First-principles data

With LAK on r2SCAN geometries, we obtain for an In atom (bonded to 5 O; 3.85 Å from the defect) at an O vacancy holding one H (charge +1; as H on metal; the missing O was bonded to 1 In and 2 Zn; nearest metals Zn at 1.5 Å, Zn at 1.6 Å, In at 2.5 Å, Ga at 2.9 Å and Zn at 3.4 Å) in amorphous InGaZnO4 of low density (5.53 g/cm³) (remark: such values missed their lab check, which had only other elements; a learned potential made the glass) a ¹¹⁵In nuclear quadrupole coupling constant (C_Q) of -196 MHz.